First-principles data

gas-phase pre-insertion complex of InCl3 and SiCl2 leading to In(SiCl3)Cl2, spin-zero state / r2SCAN-D4//ωB97X-D3(BJ) (remark: not checked against measurements) / relative enthalpy at 298 K (vs. separated reactants): -80.0 kJ/mol
product complex of the gas-phase reaction HN(CH3)2 + Si(OH)3(Si(OH)3) → SiH(OH)3 + Si(OH)3(N(CH3)2), singlet; second reactant: a molecular model of an oxygen vacancy, which is an Si-Si bond; surface modeled: silica / r2SCAN-D4//ωB97X-D3(BJ) (remark: not checked against measurements) / relative enthalpy at 298 K (vs. separated reactants): -141.5 kJ/mol
the reactant complex of the gas-phase abstraction CoCl2 + H → CoCl + HCl, triplet / PBE0-D3(BJ)//ωB97X-D3(BJ) (remark: not checked against measurements) / relative enthalpy at 298 K (vs. separated reactants): -114.1 kJ/mol
pre-reaction complex of the gas-phase protolysis GeCl4 + N2H4 → GeCl3NHNH2 + HCl, spin-zero state / PBE0-D3(BJ)//ωB97X-D3(BJ) (remark: not checked against measurements) / relative enthalpy at 298 K (vs. separated reactants): -40.6 kJ/mol
complex formed by GaF3 and SiH3N(CH3)2 in the gas phase before they exchange ligands to produce Ga(N(CH3)2)F2 and SiH3F, spin-zero state / r2SCAN-D4//ωB97X-D3(BJ) (remark: not checked against measurements) / relative enthalpy at 298 K (vs. separated reactants): -161.4 kJ/mol
product complex for the gas-phase ligand-exchange reaction MoOF4 + Si2H6 → MoH(O)F3 + SiH3SiH2F, spin-zero state / ωB97M-V//ωB97X-D3(BJ) (remark: not checked against measurements) / relative enthalpy at 298 K (vs. separated reactants): -42.7 kJ/mol
reactant complex of the gas-phase reaction HfCp2Cl2 + cyclo[OSiH2OSiH2] → Hf(OSiH2OSiH2Cl)Cp2Cl, singlet; second reactant: a molecular model of a siloxane ring of two Si; surface modeled: silica / ωB97M-V//ωB97X-D3(BJ) (remark: not checked against measurements) / relative enthalpy at 298 K (vs. separated reactants): -54.4 kJ/mol
product complex of the gas-phase reaction Hf(MeCp)2(CH3)2 + HOSiH2OSiH2OH → Hf(OSiH2OSiH2OH)(MeCp)(CH3)2 + MeCpH, singlet; second reactant: a molecular model of a pair of neighbouring silanols; surface modeled: silica; MeCpH: 1-methylcyclopentadiene / r2SCAN-D4//ωB97X-D3(BJ) (remark: not checked against measurements) / relative enthalpy at 298 K (vs. separated reactants): -60.0 kJ/mol
the product complex of the gas-phase ligand exchange TiCpCl3 + Al(CH3)3 → Ti(CH3)CpCl2 + Al(CH3)2Cl, singlet / r2SCAN-D4//ωB97X-D3(BJ) (remark: not checked against measurements) / relative enthalpy at 298 K (vs. separated reactants): -61.3 kJ/mol
reactant complex of the gas-phase protolysis WH2Cp2 + HCOOH → WH(HCOO)Cp2 + H2, spin-zero state / ωB97M-V//ωB97X-D3(BJ) (remark: not checked against measurements) / relative enthalpy at 298 K (vs. separated reactants): -40.7 kJ/mol
reactant complex of the gas-phase abstraction Ru(EtCp)(dmpd) + OH → Ru(CH3C(CH2)CHC(CH2)CH2)(EtCp) + H2O, doublet; dmpd: 2,4-dimethylpentadienyl / PW6B95-D3(BJ)//ωB97X-D3(BJ) (remark: not checked against measurements) / relative enthalpy at 298 K (vs. separated reactants): -98.4 kJ/mol
reactant complex of the gas-phase reaction Hf(N(CH3)2)3Cp + cyclo[OSiH2OSiH2] → Hf(OSiH2OSiH2N(CH3)2)(N(CH3)2)2Cp, singlet; second reactant: a molecular model of a siloxane ring of two Si; surface modeled: silica / r2SCAN-D4//ωB97X-D3(BJ) (remark: not checked against measurements) / relative enthalpy at 298 K (vs. separated reactants): -67.8 kJ/mol